Simulation summary

PbRhMo6 (Pm-3) by r2SCAN -> mean density of states in a window of roughly ±0.4 eV centred on EF 0.814 states/eV per atom, excess enthalpy over a mechanical mixture of Pm-3n Mo3Rh and Pm-3n Mo3Pb 19.75 meV atom⁻¹
AgLa6Mg5 (Cmmm) by r2SCAN -> mean density of states in a window of roughly ±0.4 eV centred on EF 0.983 states/eV per atom
AlNb2C MAX phase (P6_3/mmc), strontium-for-niobium substitution, site fraction 1/16 by HSE06 -> mean density of states in a window of roughly ±0.4 eV centred on EF 0.290 states/eV per atom
W4BaO12 (Im-3m) by r2SCAN+SOC -> mean density of states in a window of roughly ±0.4 eV centred on EF 0.164 states/eV per atom
Mn7YO12 (Im-3), platinum-for-manganese substitution (4-fold site), site fraction 1/14 by HSE06 (remark: not the ground state) -> mean density of states in a window of roughly ±0.4 eV centred on EF 0.100 states/eV per atom, spin polarization around the Fermi energy 100 %, total magnetization of the cell 51 μ_B, highest spin magnetic moment among all atomic sites 3.670 μ_B
InCr2S4 (I4_1/amd), vanadium-for-chromium substitution, site fraction 1/8 by r2SCAN -> mean density of states in a window of roughly ±0.4 eV centred on EF 0.322 states/eV per atom, spin polarization around the Fermi energy 73.20 %, total magnetization of the cell 26.14 μ_B, highest spin magnetic moment among all atomic sites 3.223 μ_B
PdLaSi2 (Cmcm) by PBEsol -> mean density of states in a window of roughly ±0.4 eV centred on EF 0.397 states/eV per atom
SnFe5 (P2/m) by r2SCAN -> mean density of states in a window of roughly ±0.4 eV centred on EF 0.628 states/eV per atom, spin polarization around the Fermi energy -41.84 %, highest spin magnetic moment among all atomic sites 2.732 μ_B
Mo3B2 (P4/mbm), chromium-for-molybdenum substitution (12-fold site), site fraction 1/18 by PBEsol -> mean density of states in a window of roughly ±0.4 eV centred on EF 0.542 states/eV per atom
Au3Ag7Al (P3), neutral Au vacancy, 33-atom cell by r2SCAN+D3(BJ)-ATM -> mean density of states in a window of roughly ±0.4 eV centred on EF 0.275 states/eV per atom
Tl13Na3K8 (R-3m), neutral potassium vacancy (12-fold site), periodic cell with 24 atoms by PBEsol -> mean density of states in a window of roughly ±0.4 eV centred on EF 0.520 states/eV per atom
IrLuBa2O6 (Fm-3m), platinum-for-iridium substitution, site fraction 1/4 by r2SCAN -> mean density of states in a window of roughly ±0.4 eV centred on EF 0.235 states/eV per atom, spin polarization around the Fermi energy -89.47 %, total magnetization of the cell 7 μ_B, highest spin magnetic moment among all atomic sites 1.067 μ_B
PdMnNb2 (P4/mmm) by BEEF-vdW -> mean density of states in a window of roughly ±0.4 eV centred on EF 0.868 states/eV per atom
Ni2La2GeSi (P4mm), indium-for-silicon substitution, site fraction 1/4 by vdW-DF-cx -> mean density of states in a window of roughly ±0.4 eV centred on EF 0.845 states/eV per atom
CaNiSi2 (Cmcm) by SOGGA -> mean density of states in a window of roughly ±0.4 eV centred on EF 0.333 states/eV per atom
Y2NbIr3 (P63/mmc) by r2SCAN -> mean density of states in a window of roughly ±0.4 eV centred on EF 0.639 states/eV per atom
CuAgHf2 (P4mm) by HSE03 -> mean density of states in a window of roughly ±0.4 eV centred on EF 0.443 states/eV per atom
HgGeTe (P3m1), Ga substituting for Hg, 25% Ga by HSEsol -> mean density of states in a window of roughly ±0.4 eV centred on EF 0.288 states/eV per atom
δ-Pd2Al3 (P-3m1), Ta substituting for Al (6-fold site), 1 in 27 by MS-PBEl -> mean density of states in a window of roughly ±0.4 eV centred on EF 0.255 states/eV per atom
AlPtMo5Ti (Pmm2), neutral molybdenum antisite on the platinum site, periodic cell with 32 atoms by SOGGA -> mean density of states in a window of roughly ±0.4 eV centred on EF 0.905 states/eV per atom
Ti4Co3 (R-3), Nb substituting for Ti (next to 7 Co and 7 Ti), 1 in 16 by PBEsol -> mean density of states in a window of roughly ±0.4 eV centred on EF 1.182 states/eV per atom, spin polarization around the Fermi energy 6.13 %, total magnetization of the cell 4.836 μ_B, highest spin magnetic moment among all atomic sites 0.543 μ_B
Pt3TaCa2Ge4 (P-4m2) by PBEsol -> mean density of states in a window of roughly ±0.4 eV centred on EF 0.415 states/eV per atom
Ca2YAl9 (R-3m), neutral Al vacancy (site 3 of 3), 48-atom cell by LDA -> mean density of states in a window of roughly ±0.4 eV centred on EF 0.435 states/eV per atom
Heusler NbCo2Al (Fm-3m), neutral Nb vacancy, 32-atom cell by HSE06 -> mean density of states in a window of roughly ±0.4 eV centred on EF 0.407 states/eV per atom, total magnetization of the cell 18.43 μ_B, highest spin magnetic moment among all atomic sites 1.566 μ_B
Ag3Pd2Pt (P-3m1), neutral silver antisite on the platinum site, periodic cell with 36 atoms by HSE06 -> mean density of states in a window of roughly ±0.4 eV centred on EF 0.384 states/eV per atom
Mn5Si3-type Y5Si3, rhenium-for-silicon substitution, site fraction 1/12 by MGGAC -> mean density of states in a window of roughly ±0.4 eV centred on EF 0.484 states/eV per atom
AlPbPt6 (P4/mmm) by r2SCAN -> mean density of states in a window of roughly ±0.4 eV centred on EF 0.470 states/eV per atom
CdSe (Fm-3m), Ru substituting for Cd, 12.5% Ru by PBEsol -> mean density of states in a window of roughly ±0.4 eV centred on EF 0.509 states/eV per atom
NbTi2CN2 (I4mm) by r2SCAN+rVV10 -> mean density of states in a window of roughly ±0.4 eV centred on EF 0.336 states/eV per atom
AlCuCaBa (R3m), indium-for-aluminum substitution, site fraction 1/7 by r2SCAN -> mean density of states in a window of roughly ±0.4 eV centred on EF 0.853 states/eV per atom
Cu2PdTi2 (P4/nmm) by r2SCAN+D3(BJ) -> mean density of states in a window of roughly ±0.4 eV centred on EF 0.507 states/eV per atom
Co8MoW2Nb (P-4m2) by r2SCAN+rVV10 -> mean density of states in a window of roughly ±0.4 eV centred on EF 1.037 states/eV per atom, spin polarization around the Fermi energy -23.09 %, highest spin magnetic moment among all atomic sites 1.889 μ_B